First-principles data

Task: estimate the PET-OMat-S (machine-learned potential) result for Y₂ZrRh₃ intermetallic (P3̄m1).
Answer: formation energy -0.80 eV/atom

Task: estimate the DFT-LDA result for LaCo2B2 (I4/mmm) (-2% biaxial strain in the (001) plane).
Answer: DOS near E_F (about ±0.2 eV) 0.452 states/eV per atom, strain energy per atom 11.08 meV per atom and mean in-plane stress σ_∥ (positive = tensile) -6.941 GPa

Q: What does r2SCAN meta-GGA give for Ba4NiPt (P2/m)?
A: The density ρ is 4.966 g cm⁻³, the mean NN distance is 3.103 Å, the average bond length from Pt to its 6 closest atoms is 3.120 Å and the average bond length from Ni to its 6 closest atoms is 3.100 Å.

Q: What does PBEsol+DMFT give for NiSiO₃ (R3̄)?
A: The max. long-lived d moment (PM state) is 1.884 μB and the largest instantaneous d-shell magnetic moment is 1.914 μB.

Q: What does r2SCAN meta-GGA give for potassium dysprosium telluride (KDyTe₂) (R3̄m) (remark: without LO-TO splitting)?
A: The highest optical phonon frequency at Γ is 134 cm-1.

Q: What does LDA+U give for BaMnSO (P2₁/m) (biaxially strained by +2% in the (010) plane)?
A: The highest spin moment of any atom is 4.464 μB.

Task: estimate the mBJ result for Ag₂HgGeS₂Te₂ (C2).
Answer: calculated band gap 0.67 eV

Q: What does DFT (PBEsol) give for Ti₄Cr intermetallic (I4/m)?
A: The elastic stiffness coefficient c33 is 237.3 GPa, the elastic stiffness coefficient c44 is 34.40 GPa, the Poisson's ratio (Hill) is 0.356, the longitudinal wave velocity of the polycrystalline aggregate is 5.841 km s⁻¹, the polycrystalline transverse sound velocity is 2.759 km s⁻¹ and the Θ_D (elastic) is 371.6 K.